{"compound": "Sc at the Σ17 (410)[001] symmetric tilt grain boundary in fcc Cu", "system": "1.26 solute atoms per nm²", "method": "r2SCAN meta-GGA", "remark": "this method missed its lab check", "ΔE_seg of the lowest-energy segregation site vs. the most stable bulk Cu site (negative = favourable) [eV]": -1.51}